With PW91, we obtain for a nanosheet of TiSSe (R3m, #160) (3-layer stack) (remark: doubtful: the smearing may have much effect on the result) an electron affinity χ of 5.90 eV. Calculations on the cubic ZnTe(110) surface (10.6 Å slab) with r2SCAN meta-GGA yield an electron affinity χ of 3.26 eV. Experimentally, ZnTe (cubic, F-43m) has an electron affinity of 3.5 eV. Calculations on a nanosheet of BiI3-type VBr$_3$ (2-layer stack) with r2SCAN meta-GGA yield an electron affinity χ of 5.79 eV. Calculations on the alpha-cristobalite GeO$_2$(100) surface (P4$_1$2$_1$2, #92) (9.9 Å slab) with DFT (PBE) yield an electron affinity χ of 5.21 eV. With PBEsol+D3, we obtain for a nanosheet of In$_2$GaSe$_2$S (Cm, #8) (2-layer stack) (remark: doubtful) an electron affinity χ of 4.39 eV. Calculations on the Ga$_3$AlP$_2$As$_2$(11$\bar{2}$0) surface (R3m, #160) (5.9 Å slab) with r2SCAN meta-GGA yield an electron affinity χ of 4.98 eV. With DFT-LDA, we obtain for the (11-20) surface of Pb2SnS2Se (P3m1) (6.4 Å film) an electron affinity χ of 4.21 eV. Calculations on a nanosheet of BN (P$\bar{6}$m2, #187) (1L nanosheet) with r²SCAN+rVV10 yield an electron affinity χ of 0.87 eV. In experiments on BN (cubic, F-43m), the electron affinity is -0.3 eV. Calculations on the (11-20) surface of NaLaOSe (R3m) (12.0 Å film) with DFT (PBE) yield an electron affinity χ of 2.34 eV. Calculations on the NaBiS$_2$(100) surface (Fdd2, #43) (6.1 Å slab) with revPBE+D3(BJ) yield an electron affinity χ of 3.89 eV. With HSE06@PBE, we obtain for the InGa$_2$AlP$_4$(010) surface (Cm, #8) (9.8 Å slab) an electron affinity χ of 3.57 eV. With PBE+D3(BJ), we obtain for the GeSiO$_4$(100) surface (P2$_1$, #4) (8.8 Å slab) an electron affinity χ of 4.19 eV. Calculations on a nanosheet of VCl$_3$ (R$\bar{3}$, #148) (2-layer stack) with r2SCAN meta-GGA yield an electron affinity χ of 5.99 eV. Calculations on the ilmenite-type ZnTiO$_3$(0001) surface (R$\bar{3}$, #148) (9.2 Å slab) with WC yield an electron affinity χ of 3.31 eV. Calculations on the α-quartz SiO$_2$(0001) surface (9.1 Å slab) with DFT (PBEsol) yield an electron affinity χ of 4.69 eV. Experimentally, SiO2 (phase not stated) has an electron affinity of 0.9 eV. With DFT (PBEsol), we obtain for the Al$_6$P$_3$Sb$_2$As(100) surface (C2, #5) (12.3 Å slab) an electron affinity χ of 4.27 eV. With DFT (PBE), we obtain for a (010)-oriented slab of ZrO$_2$ (~8 Å thick, outermost Zr replaced by Sn) an electron affinity χ of 4.17 eV. With PBE+D3(BJ), we obtain for a nanosheet of W$_2$S$_3$Te (Pmn2$_1$, #31) (3-layer stack) (remark: doubtful) an electron affinity χ of 5.70 eV. Calculations on the (11-20) surface of In2AlNSb2 (P3m1) (6.2 Å film) with DFT (PBEsol) yield an electron affinity χ of 4.64 eV. Calculations on the (11-20) surface of In4AlP2As3 (R3m) (8.5 Å film) with PBE+D3(BJ) yield an electron affinity χ of 3.76 eV. Calculations on the Sc$_2$BiO$_4$Br(101) surface (P4/mmm, #123) (7.2 Å slab) with r2SCAN meta-GGA yield an electron affinity χ of 2.34 eV. With DFT (PBEsol), we obtain for the TaNbO$_5$(010) surface (P2$_1$/m, #11) (9.6 Å slab) an electron affinity χ of 4.15 eV. With DFT-LDA, we obtain for the (010) surface of Cs3OCl (Pnma) (6.7 Å film) an electron affinity χ of 0.37 eV. Calculations on the (010) surface of α-PbO2-type SnO2 (Pbcn) (8.7 Å film) with revPBE+D3(BJ) yield an electron affinity χ of 6.10 eV. As measured, SnO2 (P42/mnm) has an electron affinity of 4.8 eV.